First-principles data

Formula	Case	Method	Remark	Result
OH-covered m-HfO2(-111) (terminal hydroxyls: 2.3 nm⁻², bridging hydroxyls: 2.3 nm⁻²)	MoO2Cl2 adsorbed on a full inhibitor layer of (dimethylamino)trimethylsilane (bound by SiMe3(NMe2) + H* → SiC3H9* + C2H7N; 3.1 per nm²), 1.31 nm² cell	r²SCAN+rVV10	-	shortest distance from the molecule's Mo to an inhibitor's H 3.11 Å; height of the precursor's Mo above the undisturbed layer's top heavy atom 1.5 Å; net Bader charge of the adsorbed molecule -0.01 e
clean Ru(0001)	dicobalt hexacarbonyl tert-butylacetylene adsorbed on a full inhibitor layer of butanethiol (bound by BuSH → C4H9S* + ½ H2; 5.7 per nm²), 1.57 nm² cell	transition-state theory on optB88-vdW//r²SCAN+rVV10	not checked against measurements; with estimated vibrations	log10 of the rate constant of molecular desorption in s⁻¹ (150 °C) 9.3; log10 of the rate constant of molecular desorption in s⁻¹ (250 °C) 11.1; log10 of the rate constant of molecular desorption in s⁻¹ (350 °C) 12.4
clean Cu(111)	reaction Hf(MeCp)2Me2 → Hf(MeCp)2Me* + Me* (Hf(MeCp)2Me2 = dimethylbis(methylcyclopentadienyl)hafnium) at a full inhibitor layer of butanethiol (bound by BuSH → C4H9S* + ½ H2; 6.1 per nm²), less one molecule per cell,, 1.48 nm² cell, gas at 10 Pa	transition-state theory on rev-vdW-DF2//r²SCAN+rVV10	not checked against measurements; a higher saddle may lie on the way; a product has no bond to the surface, and might desorb; a surface atom is drawn up, over an unknown barrier; from a constrained structure, not a true saddle; its electronic state is in doubt; the inhibitors move aside, over an unknown barrier; the product can fall back, so it assumes a further step that takes 1 s; with estimated vibrations	log10 of the net rate per site in s⁻¹, ignoring competing reactions (150 °C) -35.0; log10 of the net rate per site in s⁻¹, ignoring competing reactions (250 °C) -29.7; log10 of the net rate per site in s⁻¹, ignoring competing reactions (350 °C) -27.1
pristine TiN(100)	Mo(CO)6 adsorbed on a full inhibitor layer of 1-hexyne (bound by BuCCH → C6H9* + ½ H2; 5.6 per nm²), 1.78 nm² cell, gas at 10 Pa	transition-state theory on optB88-vdW//r²SCAN+rVV10	not checked against measurements; its electronic state is in doubt; with estimated vibrations	log10 of the equilibrium fractional coverage by the intact molecule, ignoring reactions (250 °C) -9.0
amorphous SiO2 with 4.1 OH per nm²	reaction [C4H12NSi]* + Mo(MeCp)(CO)2(NO) → [C4H12NSi]Mo(MeCp)(CO)(NO)* + CO (Mo(MeCp)(CO)2(NO) = dicarbonyl(methylcyclopentadienyl)(nitrosyl)molybdenum) at a full inhibitor layer of bis(dimethylamino)dimethylsilane (bound by SiMe2(NMe2)2 + H* → SiC4H12N* + C2H7N; 2.1 per nm²), less one molecule per cell,, 1.45 nm² cell, gas at 10 Pa	transition-state theory on rev-vdW-DF2//r²SCAN+rVV10	not checked against measurements; an unconfirmed saddle; one patch of a glass that a learned potential made; the reference layer relaxed to a lower form; the slab has a lower form; with estimated vibrations	log10 of the rate constant of the reaction from the adsorbed state in s⁻¹ (250 °C) -9.0
amorphous InGaZnO4 with 6.9 OH per nm²	reaction Ru(dmbd)(CO)3 → Ru(dmbd)(CO)2* + CO (Ru(dmbd)(CO)3 = tricarbonyl(2,3-dimethylbutadiene)ruthenium), 1.16 nm² cell	r²SCAN+rVV10	one patch of a glass that a learned potential made; the slab has a lower form	Bader charge of the reacting O atom at the transition state -1.23 e; Bader charge of the reacting Ru atom at the transition state 0.89 e; Bader charge of the reacting C atom at the transition state 1.05 e
clean W(110)	reaction [C3H5O]* + Hf(NMe2)4 → NMe2* + [C3H5O]Hf(NMe2)3* (Hf(NMe2)4 = tetrakis(dimethylamido)hafnium) at a full inhibitor layer of acetone (bound by acetone → C3H5O* + ½ H2; 4.7 per nm²), less one molecule per cell,, 1.48 nm² cell	r²SCAN+rVV10	an unconfirmed saddle	reacting Hf-O distance at the transition state 2.71 Å; reacting Hf-N distance at the transition state 2.16 Å; reacting N-W distance at the transition state 3.48 Å
bare Rh(111)	reaction MoO2Cl2 → MoO2Cl* + Cl*, 0.99 nm² cell, gas at 10 Pa	transition-state theory on optB88-vdW//r²SCAN+rVV10	r2SCAN+rVV10 missed its lab check on sticking probabilities; an upper limit; its electronic state is in doubt; no saddle was found; r2SCAN+rVV10's magnetism here may be an artefact	log10 of the reaction probability per collision (250 °C) 0.0